Calculated properties

free-standing (101) slab of polar orthorhombic (Pca21) HfO2 with 8 cation layers, polar axis c, in-plane lattice relaxed, with areas as cut, with 1 × (OH⁻ added on the positive face and H⁺ added on the negative face) per 36 Å² cell / r2SCAN+rVV10 (remark: not checked against measurements) / (d_1,2 − d_bulk)/d_bulk for cation planes numbered from the +P face: -9.3 % / (d_2,3 − d_bulk)/d_bulk for cation planes numbered from the +P face: 1.3 % / (d_3,4 − d_bulk)/d_bulk for cation planes numbered from the +P face: 0.3 % / (d_4,5 − d_bulk)/d_bulk for cation planes numbered from the +P face: 1.6 % / (d_5,6 − d_bulk)/d_bulk for cation planes numbered from the +P face: -1.1 % / (d_6,7 − d_bulk)/d_bulk for cation planes numbered from the +P face: 6.5 %
free-standing (0001) film of 9 cation layers cut from layered hexagonal (P63/mmc) AlN, indexed with a = 3.3 Å, b = 3.3 Å, c = 4.1 Å, no adsorbates / r2SCAN+rVV10 (remark: this method missed its lab check) / Δd_1,2/d_bulk (cation layers counted from the surface, average of both surfaces): -2.9 % / Δd_2,3/d_bulk (cation layers counted from the surface, average of both surfaces): 0.6 % / Δd_3,4/d_bulk (cation layers counted from the surface, average of both surfaces): -0.1 % / Δd_4,5/d_bulk (cation layers counted from the surface, average of both surfaces): 0.0 %